HISS predicts that monoclinic TiGeO4(110) surface in #12 (7.0 Å film) has a calculated band gap of 5.48 eV. HSEsol predicts that the (11-20) facet of rhombohedral silver bromide (AgBr3) in #166 (12.5 Å film) has a calculated band gap of 1.37 eV. HSE12+SOC predicts that a (001) film of Zr-Ag compound ZrAg4 (about 14 Å thick ({110} on the underlying cubic axes)) has a calculated band gap of 0.00 eV. HISS+SOC predicts that a (10-10) film of indium bismuth oxide (InBiO2) (about 9 Å thick (on the ordered crystal's own axes), with Au for the outermost Bi) has a calculated band gap of 0.00 eV. HSE12s predicts that FeCoPt in I4mm has a calculated band gap of 0.00 eV. SCAN+rVV10 predicts that tetragonal ordered W0.5Mo0.5Pt2(110) surface in #123 (3.9 Å film) has a calculated band gap of 0.00 eV. DFT-r2SCAN predicts that the (11-20) facet of hexagonal rubidium lutetium oxide (RbLuO2) in #194 (5.1 Å film) has a calculated band gap of 1.81 eV. r²SCAN+SOC predicts that half-Heusler TiIrAs(110) surface in #216 (4.2 Å film) (remark: doubtful: the gap is so narrow that the bands may be crossed or inverted) has a calculated band gap of 0.06 eV. r²SCAN+rVV10 predicts that the (001) facet of monoclinic strontium molybdenum oxide (SrMoO4) in #14 (7.0 Å film) has a calculated band gap of 4.28 eV. DFT-HSE06 gives triclinic Cs2RbKCd4Sb2As2 in #1 a calculated band gap of 0.56 eV. DFT-HSE06 gives trigonal Ga3N2P in #156 a calculated band gap of 0.00 eV. HISS+SOC gives the (110) facet of monoclinic indium tin iodide (InSnI3) in #12 (8.6 Å film) a calculated band gap of 2.79 eV. HSEsol gives tetragonal Mn-Fe-Pt-Ni compound MnFePtNi3(110) surface in #99 (5.6 Å film) a calculated band gap of 0.00 eV. DFT-HSE06 predicts that orthorhombic niobium nickel boride (NbNiB2) in #62 has a calculated band gap of 0.00 eV. DFT-PBEsol predicts that the (100) surface of CrB-type VB in Cmcm (7.5 Å film) has a calculated band gap of 0.00 eV. As measured, bulk VB (Cmcm) has a band gap of 0 eV (metallic, no gap). DFT-HSE06 gives the (11-20) facet of hexagonal calcium platinum arsenide (CaPtAs) in #187 (4.2 Å film) a calculated band gap of 0.00 eV. Experimentally, bulk CaPtAs (I41md) has a band gap of 0 eV (a metal, no gap). DFT-r2SCAN gives monoclinic Mg2Cd3STe4(010) surface in #8 (6.7 Å film) a calculated band gap of 2.32 eV. optB86b-vdW predicts that MnNi3Se4 in P-43m has a calculated band gap of 0.00 eV. HSE06+D3(BJ) gives monoclinic TiSn4S9Se in #8 (remark: doubtful: differences from other cells or methods may come from unequal k-meshes, smearings or other settings) a calculated band gap of 1.03 eV. DFT-r2SCAN predicts that MnCo4Te6 in R-3 (remark: not the ground state) has a calculated band gap of 0.00 eV. mBEEF predicts that monoclinic Ag2Te2Se in #12 has a calculated band gap of 0.00 eV. DFT-r2SCAN predicts that the (100) surface of BeCdSn2As4 in I-4 (8.7 Å film) has a calculated band gap of 0.80 eV. DFT-r2SCAN predicts that tetragonal Ba-Y-In compound BaYIn2 in #123 has a calculated band gap of 0.00 eV. sX-LDA predicts that hexagonal rubidium sodium phosphide (Rb2NaP) in #194 has a calculated band gap of 0.41 eV. DFT-PBEsol predicts that orthorhombic MgZr3Pt2PdIn2 in #38 has a calculated band gap of 0.00 eV. DFT-HSE06 gives tetragonal La-Sc-Al compound LaScAl2(110) surface in #123 (10.0 Å film) a calculated band gap of 0.00 eV. SG4 gives AgCu2 in P-3m1 a calculated band gap of 0.00 eV. WC gives the (100) facet of tetragonal calcium ruthenium arsenide (CaRu2As2) in #139 (8.3 Å film) a calculated band gap of 0.00 eV. DFT-PBEsol gives the (100) facet of tetragonal rubidium palladium hydride (Rb2PdH2) in #139 (10.6 Å film) a calculated band gap of 0.00 eV. DFT-r2SCAN predicts that orthorhombic Cu3AsSe4 in #25 has a calculated band gap of 0.00 eV. As measured, Cu3AsSe4 (I-42m) has a band gap of 0.88 eV (298 K). DFT-HSE06 predicts that the (010) surface of Zr2CoGe2 in C2/m (5.9 Å film) has a calculated band gap of 0.00 eV. HISS gives the (101) surface of Ta5Rh4Pt in P4/mmm (11.2 Å film) a calculated band gap of 0.00 eV.